First-principles data

Ta3W2Ru5 in P2/m, +1% biaxial strain in the (001) plane / MACE-MPA-0 (machine-learned potential) / energy relative to the unstrained cell 4.308 meV/atom / mean in-plane stress, positive in tension 4.332 GPa